{"compound": "La1 O9 V3", "space_group": "P2_1/m, no. 11", "system": "(111)-oriented surface, top layer a half-occupied layer of O, then a half-occupied layer of O, a half-occupied layer of O and O, from the bulk band edges", "method": "r2SCAN meta-GGA", "electron affinity (EA) [eV]": 5.4}